Within r2SCAN+rVV10, triclinic C₅H₉N₂NaO₆ (P1̄) is found to have a bulk modulus of 22 GPa. V4P2N (Pbam) was studied in r²SCAN, where its mean Bader basin volume (V) equals 9.5 Å³, its mean Bader basin volume (P) equals 17.4 Å³ and its mean Bader basin volume (N) equals 9.9 Å³. Within r2SCAN+rVV10, triclinic C₂₄H₂₄MnN₆O₁₀ (P1̄) is found to have a site moments (Mn) of 4.25 μB. Within r2SCAN+rVV10, Mo2Te3Se (P-6m2) is found to have a mean Bader charge (Mo) of 0.77 e, a mean Bader charge (Te) of -0.32 e and a mean Bader charge (Se) of -0.57 e. Cs4CuP2Cl12 (C2/m) was studied in r2SCAN+rVV10, where its electron mass (at 5° from [101]) equals 4.5 m_e and its electron mass (along b) equals 5.2 m_e. rhombohedral Li₃Mn₃RhS₈ (R3̄m) was studied in r²SCAN, where its states at the Fermi level equals 0.30 per eV per atom. rhombohedral Y₂HgI₂ (R3̄m) was studied in r2SCAN+rVV10, where its formation energy equals -1.1 eV per atom. cubic Na₆ZnBr₈ (Fm3̄m) was studied in r2SCAN+rVV10 shifted to the HSE06 gap, where its onset of direct absorption at 10 per μm equals 5.68 eV, its direct absorption at 589 nm equals 0.00 per μm and its efficiency of an ideal solar cell 0.5 μm thick by direct absorption equals 0.0 %. rhombohedral AgGaO₂ (R3m) was studied in r²SCAN, where its electrons per atom (filled shells, O 2p) equals 5.0 and its band centre from the valence band top (filled shells, O 2p) equals -2.86 eV. Within r²SCAN, hexagonal DyTa₇O₁₉ (P6̄c2) is found to have an electron density of states mass of 8.0 m_e, an effective density of conduction states at 300 K of 5.6e+20 per cm³, a distance to the next conduction band of 0.00 eV, a hole mass of 8.7 m_e, a hole density of states mass of 11 m_e and an effective density of valence states at 300 K of 9e+20 per cm³. Within r2SCAN+rVV10, triclinic C₁₃H₁₃NO (P1̄) is found to have an electrons per atom (filled shells, N 2p) of 3.6 and a band centre from the valence band top (filled shells, N 2p) of -5.31 eV. Within r²SCAN, rhombohedral BaPb₃ (R3̄m) is found to have a formation energy of -0.5 eV per atom. Experimentally, BaPb3 (R-3m) has a formation enthalpy of -176 kJ/mol, or -0.456 eV/atom.